Relaxed structures from a DFT study of an O vacancy near the interface of Al2O3 on Si(001)

They can include metastable forms and reference structures, such as a clean host or a free molecule. Learned potentials proposed many of the starting structures, and made any amorphous part.

A periodic cell (Al54H4O92Si104, charge +2), relaxed in HSE06:
254
Lattice="10.8885 0 0 0 10.8885 0 0.0498 0.3116 31.9149" pbc="T T T"
O 1.407 4.145 0.145
O 4.052 6.951 0.162
Si 0.235 5.257 0.531
Si 5.949 10.375 0.537
Si 5.152 5.82 0.573
Si 3.026 8.14 0.61
Si 8.002 2.761 0.714
Si 2.562 3.132 0.747
Si 7.712 8.74 0.659
Si 10.836 0.36 0.865
Si 1.365 6.926 1.804
Si 6.734 1.273 1.919
Si 9.56 4.131 1.882
Si 6.806 6.935 1.866
Si 9.476 9.651 1.907
Si 4.107 4.286 2.02
Si 4.224 9.601 1.964
Si 1.509 1.525 2.081
Si 8.18 5.55 3.203
Si 0.031 8.272 3.198
Si 2.856 0.072 3.317
Si 5.458 2.809 3.254
Si 2.698 5.633 3.312
Si 8.207 0.137 3.367
Si 10.854 2.802 3.358
Si 5.496 8.227 3.357
Si 1.371 4.224 4.646
Si 6.843 4.182 4.594
Si 9.555 6.917 4.585
Si 1.396 9.62 4.599
Si 4.136 1.476 4.68
Si 9.543 1.47 4.737
Si 4.088 6.922 4.692
Si 6.848 9.608 4.687
Si 0.059 0.089 5.997
Si 5.499 0.116 6.031
Si 2.738 2.844 5.993
Si 8.179 2.866 6.027
Si 5.474 5.537 5.977
Si 0.015 5.579 5.996
Si 2.741 8.294 6.014
Si 8.221 8.256 6.008
Si 4.114 4.198 7.342
Si 1.391 1.471 7.363
Si 6.843 1.489 7.392
Si 9.553 4.223 7.369
Si 1.391 6.931 7.369
Si 6.833 6.902 7.352
Si 4.105 9.649 7.37
Si 9.584 9.634 7.355
Si 2.749 0.118 8.727
Si 8.232 0.118 8.716
Si 0.022 2.839 8.713
Si 5.463 2.86 8.716
Si 2.772 5.564 8.706
Si 8.2 5.575 8.729
Si 0.043 8.3 8.724
Si 5.477 8.28 8.71
Si 4.11 1.491 10.055
Si 9.564 1.484 10.111
Si 1.396 4.208 10.05
Si 6.838 4.21 10.078
Si 4.129 6.918 10.087
Si 9.558 6.964 10.069
Si 6.858 9.646 10.058
Si 1.385 9.655 10.105
Si 5.517 0.163 11.378
Si 2.738 2.831 11.403
Si 0.041 5.599 11.38
Si 2.755 8.278 11.433
Si 0.029 0.123 11.49
Si 8.167 2.842 11.451
Si 5.533 5.595 11.456
Si 8.206 8.305 11.453
Si 4.157 4.163 12.701
Si 9.532 4.281 12.712
Si 4.175 9.676 12.684
Si 1.399 1.505 12.826
Si 6.821 1.472 12.849
Si 1.375 6.921 12.793
Si 6.899 6.953 12.866
Si 9.516 9.67 12.861
Si 2.823 5.512 14.013
Si 10.836 2.934 14.058
Si 5.526 8.415 14.109
Si 2.854 10.984 14.076
Si 5.442 2.855 14.175
Si 8.275 5.566 14.233
Si 10.872 8.266 14.173
Si 8.149 0.139 14.28
Si 4.147 6.968 15.267
Si 1.433 4.188 15.357
Si 1.43 9.665 15.371
Si 9.494 1.654 15.519
Si 6.826 4.196 15.53
Si 4.096 1.471 15.57
Si 9.593 6.94 15.694
Si 6.768 9.679 15.72
Si 0.457 0.602 16.41
Si 2.143 2.285 16.563
Si 5.697 5.907 16.644
Si 2.667 8.133 16.62
Si 0.516 5.803 16.756
Si 7.953 2.735 17.034
Si 7.974 8.106 17.041
Si 5.604 0.434 17.091
O 1.569 7.012 17.161
O 6.855 6.908 17.298
O 6.977 1.384 17.502
H 0.145 0.342 17.845
H 4.912 5.355 17.763
O 3.585 8.726 17.793
O 2.14 2.367 18.227
O 0.434 5.039 18.201
O 8.516 8.77 18.408
O 8.274 3.362 18.461
O 5.213 0.382 18.725
Al 1.628 0.865 19.295
Al 1.06 3.63 19.26
O 1.502 10.046 19.284
Al 7.04 0.915 19.397
Al 3.732 8.295 19.453
O 8.797 0.639 19.619
O 2.499 4.679 19.601
O 5.439 7.651 19.593
Al 1.163 6.067 19.724
O 0.38 2.048 19.784
O 5.439 4.724 19.817
O 7.932 5.644 19.847
Al 8.661 9.673 19.937
Al 6.27 6.19 19.993
O 2.251 7.491 19.998
Al 7.628 3.801 20.123
O 10.693 7.238 20.083
O 6.584 2.313 20.312
Al 0.858 8.802 20.347
O 6.915 10.206 20.326
Al 4.483 0.217 20.412
O 2.937 1.057 20.49
Al 3.921 4.445 20.553
O 0.272 4.701 20.557
Al 9.833 1.603 20.681
Al 9.114 6.686 20.674
O 4.301 9.415 20.71
O 10.184 9.683 20.834
Al 6.047 8.74 20.965
O 8.09 8.16 21.083
O 9.063 3.156 21.154
O 4.157 3.06 21.608
O 6.139 6.659 21.757
O 5.226 0.755 21.947
Al 2.878 1.894 22.047
Al 5.865 2.519 22.044
O 6.937 4.083 22.048
O 3.439 5.524 21.991
Al 10.403 4.519 22.104
O 1.391 9.212 22.098
O 10.533 0.957 22.18
O 9.068 5.758 22.22
O 1.593 3.132 22.369
Al 10.688 10.039 22.558
Al 4.681 6.51 22.707
O 6.256 9.17 22.748
O 7.367 1.701 22.923
Al 2.199 4.681 22.948
Al 8.204 8.491 22.885
Al 8.329 3.154 22.955
O 0.74 5.63 22.99
Al 6.687 10.96 22.953
Al 7.235 5.613 23.061
O 9.989 8.317 23.177
O 2.147 0.909 23.3
O 4.02 7.999 23.264
Al 0.499 1.993 23.418
O 10.083 3.281 23.405
Al 2.434 8.747 23.379
O 8.368 10.235 23.382
O 5.251 2.759 23.944
Al 10.905 6.988 23.888
O 5.503 5.629 23.955
O 7.643 7.188 23.957
O 7.92 4.38 24.312
Al 4.965 9.2 24.296
O 2.996 4.197 24.449
O 10.907 10.618 24.363
O 1.496 7.778 24.516
O 5.683 10.844 24.508
Al 4.78 4.26 24.662
O 3.117 9.713 24.758
Al 9.246 10.398 24.927
Al 4.988 1.441 25.036
Al 1.937 0.4 25.052
O 0.982 2.127 25.224
O 10.25 6.089 25.258
O 3.358 1.525 25.62
Al 8.84 5.086 25.588
Al 7.384 7.705 25.616
O 5.708 8.373 25.733
Al 2.355 3.092 25.773
O 8.588 8.992 25.822
Al 1.992 8.496 26.113
O 8.555 0.552 26.228
O 4.635 4.49 26.442
O 5.858 2.059 26.484
O 7.775 6.203 26.507
O 1.919 4.91 26.644
O 1.492 10.239 26.586
O 9.876 4.214 26.774
Al 0.295 5.726 26.78
O 3.477 7.545 26.84
Al 3.506 5.788 27.023
O 0.718 7.483 26.953
Al 7.317 1.377 27.107
Al 8.225 9.798 27.421
Al 5.198 8.19 27.518
O 2.929 2.968 27.625
Al 4.845 3.008 27.61
Al 9.724 2.898 27.898
O 7.142 8.418 27.851
O 8.005 2.612 28.125
O 9.885 9.776 28.08
Al 0.612 10.667 28.108
Al 7.639 6.712 28.234
O 6.932 10.922 28.174
O 10.784 1.51 28.346
O 5.664 6.634 28.347
Al 10.696 8.181 28.278
Al 1.951 4.369 28.584
O 0.5 5.356 28.595
O 9.435 7.067 28.675
O 4.408 9.463 28.68
O 4.58 1.496 28.801
O 3.396 5.366 28.802
O 5.723 3.856 28.911
Al 2.874 1.797 28.964
O 1.169 9.001 28.978
O 2.082 0.31 29.16
Al 5.466 10.879 29.179
O 8.015 5.285 29.282
Al 5.058 5.419 29.44
Al 7.412 3.666 29.467
Al 2.726 9.552 29.513
O 9.911 3.561 29.585
Al 9.854 5.482 29.566
O 1.763 2.974 29.75
Al 0.155 2.282 29.986
O 5.672 10.913 30.888
O 7.616 3.128 31.118
O 5.577 5.468 31.072
O 10.384 6.017 31.136
H 8.183 8.701 31.187
O 2.732 9.279 31.198
O 10.603 1.28 31.332
H 3.349 2.75 31.57

A periodic cell (Al54H4O92Si104, charge +1, net moment 1 μB), relaxed in HSE06:
254
Lattice="10.8885 0 0 0 10.8885 0 0.0498 0.3116 31.9149" pbc="T T T"
O 1.367 4.161 0.141
O 4.008 6.917 0.196
Si 0.177 5.24 0.572
Si 5.114 5.795 0.616
Si 2.999 8.133 0.611
Si 5.928 10.431 0.587
Si 10.263 0.766 0.699
Si 8.403 2.375 0.655
Si 7.657 8.77 0.724
Si 2.439 3.09 0.811
Si 1.305 6.949 1.801
Si 6.745 1.359 1.917
Si 9.467 4.119 1.895
Si 6.733 6.961 1.902
Si 9.435 9.766 1.878
Si 1.2 1.525 2.021
Si 4.022 4.267 2.034
Si 4.148 9.648 1.954
Si 2.692 0.134 3.22
Si 5.406 2.81 3.237
Si 8.135 5.571 3.192
Si 10.834 8.326 3.151
Si 2.634 5.656 3.318
Si 8.114 0.13 3.376
Si 10.797 2.891 3.405
Si 5.414 8.273 3.368
Si 4.027 1.495 4.617
Si 6.777 4.207 4.575
Si 9.491 6.958 4.56
Si 1.323 9.649 4.565
Si 9.463 1.503 4.716
Si 1.307 4.27 4.68
Si 4.02 6.951 4.69
Si 6.773 9.64 4.706
Si 5.393 0.148 6.01
Si 10.876 0.122 5.977
Si 2.683 2.87 5.989
Si 8.106 2.89 6.022
Si 5.418 5.561 5.969
Si 10.835 5.634 6.004
Si 2.664 8.331 6.003
Si 8.16 8.281 6.008
Si 1.331 1.494 7.344
Si 4.062 4.219 7.332
Si 6.779 6.92 7.342
Si 9.525 9.663 7.341
Si 6.762 1.512 7.368
Si 9.491 4.247 7.354
Si 1.325 6.97 7.367
Si 4.035 9.673 7.361
Si 2.686 0.144 8.727
Si 8.165 0.146 8.703
Si 5.408 2.886 8.72
Si 10.854 2.863 8.706
Si 2.715 5.59 8.698
Si 8.144 5.595 8.732
Si 5.422 8.304 8.704
Si 10.872 8.336 8.731
Si 4.06 1.509 10.046
Si 1.347 4.227 10.038
Si 6.809 9.664 10.046
Si 9.51 1.503 10.094
Si 6.791 4.226 10.075
Si 4.081 6.935 10.075
Si 9.508 6.982 10.061
Si 1.335 9.679 10.104
Si 5.471 0.181 11.378
Si 2.692 2.851 11.405
Si 10.884 5.617 11.381
Si 2.713 8.298 11.434
Si 10.866 0.145 11.493
Si 8.125 2.86 11.456
Si 5.485 5.613 11.461
Si 8.162 8.326 11.456
Si 4.119 4.173 12.7
Si 9.496 4.293 12.71
Si 4.14 9.689 12.68
Si 1.361 1.519 12.821
Si 6.784 1.485 12.843
Si 1.338 6.935 12.787
Si 6.862 6.965 12.861
Si 9.478 9.685 12.861
Si 2.786 5.526 14.021
Si 10.803 2.949 14.068
Si 5.495 8.432 14.118
Si 2.822 10.997 14.081
Si 5.409 2.868 14.184
Si 8.242 5.577 14.241
Si 10.843 8.279 14.181
Si 8.114 0.154 14.285
Si 4.127 6.971 15.263
Si 1.411 4.189 15.363
Si 1.405 9.675 15.375
Si 9.468 1.66 15.518
Si 6.8 4.201 15.534
Si 4.077 1.472 15.573
Si 9.575 6.941 15.693
Si 6.747 9.688 15.723
Si 0.428 0.606 16.424
Si 2.125 2.282 16.572
Si 2.655 8.144 16.629
Si 5.673 5.916 16.654
Si 0.507 5.806 16.771
Si 7.937 2.741 17.043
Si 7.964 8.111 17.046
Si 5.593 0.44 17.108
O 1.552 7.025 17.152
O 6.84 6.915 17.285
O 6.966 1.39 17.509
H 4.889 5.374 17.778
O 3.592 8.72 17.793
H 0.11 0.336 17.854
O 2.161 2.362 18.231
O 0.452 5.04 18.213
O 8.52 8.769 18.404
O 8.275 3.373 18.46
O 5.21 0.377 18.737
Al 1.648 0.863 19.312
Al 1.078 3.628 19.274
O 1.517 10.046 19.273
Al 7.052 0.905 19.413
Al 3.76 8.285 19.455
O 8.809 0.632 19.618
O 2.522 4.673 19.605
O 5.465 7.646 19.584
Al 1.186 6.061 19.749
O 0.39 2.046 19.767
O 5.455 4.725 19.815
O 7.953 5.645 19.851
Al 8.675 9.662 19.945
Al 6.291 6.186 20.006
O 2.274 7.486 19.99
Al 7.646 3.799 20.141
O 10.717 7.23 20.089
O 6.6 2.311 20.313
O 6.928 10.188 20.315
Al 4.497 0.206 20.433
Al 0.881 8.802 20.351
O 2.955 1.054 20.501
Al 3.943 4.44 20.564
O 0.294 4.694 20.568
Al 9.85 1.599 20.679
Al 9.14 6.676 20.692
O 4.32 9.402 20.716
O 10.206 9.675 20.823
Al 6.07 8.721 20.982
O 9.083 3.148 21.148
O 8.119 8.153 21.091
O 4.186 3.051 21.611
O 6.157 6.67 21.755
O 5.258 0.745 21.951
O 6.965 4.084 22.044
O 3.466 5.514 21.996
Al 2.901 1.896 22.06
Al 5.892 2.512 22.059
Al 10.451 4.511 22.131
O 1.419 9.209 22.092
O 10.576 0.951 22.151
O 9.101 5.74 22.226
O 1.62 3.13 22.377
Al 10.706 10.036 22.555
Al 4.708 6.499 22.718
O 6.288 9.166 22.751
O 7.405 1.693 22.905
Al 8.235 8.479 22.905
Al 8.363 3.147 22.955
Al 2.238 4.668 22.974
O 0.783 5.629 22.998
Al 6.725 10.952 22.96
Al 7.269 5.606 23.084
O 10.025 8.303 23.17
O 2.179 0.894 23.293
O 4.053 7.989 23.258
Al 0.528 1.95 23.438
O 10.116 3.254 23.404
Al 2.476 8.762 23.376
O 8.409 10.231 23.36
O 5.305 2.751 23.945
O 5.544 5.609 23.945
Al 0.06 6.991 23.908
O 7.67 7.179 23.974
O 7.963 4.367 24.31
Al 4.999 9.198 24.305
O 10.916 10.654 24.331
O 3.053 4.183 24.457
O 1.538 7.797 24.516
O 5.746 10.839 24.515
Al 4.834 4.248 24.681
O 3.192 9.737 24.716
Al 9.272 10.406 24.922
Al 2.023 0.398 25.057
Al 5.059 1.436 25.055
O 1.049 2.118 25.221
O 10.292 6.071 25.253
O 3.422 1.517 25.607
Al 8.885 5.068 25.595
Al 7.422 7.697 25.658
O 5.735 8.357 25.728
Al 2.411 3.085 25.801
O 8.636 8.985 25.792
Al 2.016 8.461 26.143
O 8.582 0.54 26.22
O 4.707 4.494 26.449
O 5.928 2.061 26.488
O 7.811 6.166 26.504
O 1.535 10.21 26.535
O 1.968 4.888 26.647
O 9.935 4.204 26.766
Al 0.334 5.696 26.797
O 3.514 7.524 26.841
O 0.74 7.455 26.942
Al 3.555 5.767 27.043
Al 7.371 1.361 27.141
Al 8.282 9.778 27.413
Al 5.248 8.171 27.529
O 3.021 2.961 27.616
Al 4.929 3.01 27.637
O 7.207 8.37 27.784
Al 9.786 2.883 27.892
O 8.069 2.599 28.13
O 9.941 9.75 28.056
Al 0.674 10.651 28.081
O 10.876 1.501 28.235
Al 7.692 6.66 28.246
O 6.993 10.886 28.186
Al 10.74 8.155 28.29
O 5.723 6.621 28.372
Al 2.005 4.358 28.62
O 0.567 5.365 28.606
O 9.479 7.032 28.663
O 4.48 9.443 28.671
O 4.668 1.484 28.79
O 3.458 5.349 28.81
O 5.795 3.844 28.945
O 1.242 8.982 28.918
Al 2.962 1.78 28.953
O 2.18 0.284 29.065
Al 5.528 10.862 29.21
O 8.078 5.229 29.289
Al 7.486 3.601 29.547
Al 5.118 5.402 29.477
Al 2.784 9.538 29.499
O 10.039 3.527 29.555
Al 9.909 5.442 29.586
O 1.847 2.944 29.731
Al 0.25 2.197 29.924
O 5.665 10.914 30.915
O 10.826 0.98 31.061
O 7.8 2.955 31.101
O 5.591 5.468 31.113
O 10.371 6.02 31.149
H 8.078 8.71 31.238
O 2.771 9.236 31.162
H 3.264 2.696 31.663
